Calculated properties

[r²SCAN+D3(BJ)] VHfO₄ (P2/c), neutral O vacancy defect (4-fold site), 24-atom host supercell: net spin moment of the cell = 4.008 μB, largest spin moment on one atom = 1.080 μB
[PBEsol] Cd₃AlPd₁₂ (Im3̄m): volume = 15.2 Å³/atom
[HSE06] Sn₄AuIr, (101) film, ~11 Å thick ({111} of the parent cubic lattice), outermost Sn replaced by Pb: calculated band gap = 0.00 eV
[PBEsol] PdRh₂Ru (R3̄m), (112̄0) surface, 8.0 Å thick film: density of states within about 0.2 eV of the Fermi level = 1.359 states/eV per atom
[PET-MAD-S 1.6+D3(BJ) (machine-learned potential)] SnRaF₆ (R3̄): elastic constant C44 = 11.72 GPa, Poisson's ratio (Hill average) = 0.294, longitudinal speed of sound in a polycrystal = 3.469 km/s, transverse speed of sound in a polycrystal = 1.873 km/s, elastic Debye temperature = 251.4 K
[PBEsol] Al₂In₅As₇ (I4̄m2): calculated gap between filled and empty levels = 0.155 eV
[PBEsol+D3(BJ)] ordered CdSe₀.₅Te₀.₅ (P4/nmm), (100) surface, 8.3 Å thick film (remark: doubtful: it includes the strain energy of another functional's geometry): surface energy = 0.50 J/m2
[AM05] scheelite-type barium tungstate (I4₁/a), substitutional Ru impurity at the W site, doped with 10% ruthenium: calculated gap between filled and empty levels = 0.652 eV
[r²SCAN+D3(BJ)+SOC] AgAl (P4/nmm), (100) surface, 5.7 Å film (remark: doubtful: it includes the strain energy of another functional's geometry): surface energy = 1.32 J/m2
[PBEsol] PdTiSi (P6̄2m), (101̄0) surface, 3.7 Å thick film: surface energy = 2.30 J/m2
[r²SCAN+rVV10] NiNa₂O₂ (Cmc2₁), substitutional Co impurity at the Ni site, substituted fraction x = 1/6: calculated widest gap near the Fermi level = 1.193 eV, calculated gap between filled and empty levels = 1.193 eV
[LDA] Ir₅MoV₄ (P4/mmm) (remark: doubtful: it includes the strain energy of another functional's geometry): formation energy = -0.47 eV/atom